Computed values

PET-OMAD-S (machine-learned potential) run on AuZn5Pt2 [I4/mmm, #139] finished: V/N = 14.4 Å³/atom
r2SCAN meta-GGA run on B2PAs [P-4m2], at 4 GPa finished: V/N = 12.3 Å³/atom
DFT (PBEsol) run on Cs3SeO4F [P-43m, #215], constrained to the Cs3TeO4F lattice finished: softest optical mode frequency at q = 0 (negative if unstable) = 34.43 cm^-1
MACE-MPA-0 (machine-learned potential) run on AgScSeTe [R-3m, #166] finished: V/N = 25.4 Å³/atom
DFT (PBEsol) run on ScInS3 [R3c] finished: softest optical mode frequency at q = 0 (negative if unstable) = 76.13 cm^-1, direction-averaged optical dielectric constant = 9.060, directionally averaged long-wavelength refractive index = 3.010, double refraction (ne − no) = -0.022
HSE06 hybrid DFT run on Al3PTe2 [I4/mmm] (remark: doubtful: it relaxed to a cell whose proportions differ from the given one's by over 8%; without LO-TO splitting) finished: maximum zone-center phonon frequency (no LO-TO splitting) = 415 cm^-1
PET-OMat-S (machine-learned potential) run on MnMo3 [Cmmm, #65] (remark: without LO-TO splitting) finished: maximum zone-center phonon frequency (no LO-TO splitting) = 272 cm^-1
r2SCAN meta-GGA run on ordered Mg0.25Cd0.75O [P-4m2, #115] finished: V/N = 15.2 Å³/atom
PET-OMat-S (machine-learned potential) run on PbZnAg2S4 [I-42m, #121], under an applied pressure of 3 GPa (remark: without LO-TO splitting) finished: maximum zone-center phonon frequency (no LO-TO splitting) = 294 cm^-1
HSE06 hybrid DFT run on ZrSrO2Te [P4mm, #99] finished: calculated smallest valence-to-conduction band gap at the same k-point = 2.558 eV
DFT-LDA run on PtSe2 [Fd-3m] finished: calculated E_gap = 0.66 eV; vs experimental value: PtSe2 (1T, P-3m1): band gap 0.62 eV (film, bilayer, scanning tunneling spectroscopy)
DFT (PBEsol) run on K2Mg2SbP [P4mm], 1 + 1 superlattice finished: V/N = 27.9 Å³/atom